First-principles data

We ran r2SCAN meta-GGA on La3Rh6Ir3SiB5 (space group P-62m, No. 189) and found that its net magnetic moment is 0.00 μB/atom.

When HgIn2Te2 (space group P21/m) is calculated with r2SCAN+rVV10, the net magnetic moment is 0.00 μB/atom.

We ran r2SCAN meta-GGA on Gd2Be3W2O12 (space group I4_1/acd, No. 142) (remark: the magnetic order is undecided) and found that its net magnetic moment is 0.00 μB/atom.

We ran r2SCAN meta-GGA on Li5AgTa2Te8 (space group I-4m2, No. 119) and found that its net magnetic moment is 0.00 μB/atom.

We ran r2SCAN meta-GGA on CrMnSi4 (space group P4/mmm, No. 123) and found that its net magnetic moment is 0.16 μB/atom.

We ran r2SCAN meta-GGA on HfRuTe (space group F-43m, No. 216) and found that its net magnetic moment is 0.00 μB/atom.

We ran r2SCAN+U on Co3Mn7O11 (space group P2_1, No. 4) (remark: the magnetic order is undecided) and found that its net magnetic moment is 0.14 μB/atom.

When MgMnF4 (space group P2/c, No. 13) is calculated with r2SCAN+U (remark: the magnetic order is undecided), the net magnetic moment is 0.83 μB/atom.

When Ta5Ge3 (space group I4/mcm, No. 140) is calculated with r2SCAN meta-GGA, the net magnetic moment is 0.00 μB/atom.

We ran DFT-LDA on Ba3P (space group C2/m, No. 12) and found that its net magnetic moment is 0.00 μB/atom.

We ran r2SCAN+U on BeCoAlO4 (space group P4_122, No. 91) and found that its net magnetic moment is 0.00 μB/atom.

When ErTeI (space group Pmmn) is calculated with rev-vdW-DF2 (remark: 4f moments left out), the net magnetic moment is 0.00 μB/atom.